Simulation summary

crystal	symmetry	theory	result
Sn3TeSe2	Immm	HSE06	computed E_g^SOC 0.16 eV
SrCaPtAg	Amm2	r2SCAN	CIELAB lightness L* 75; CIE 1976 a* coordinate 3; yellowness (b*) 4; chroma (C*_ab) 5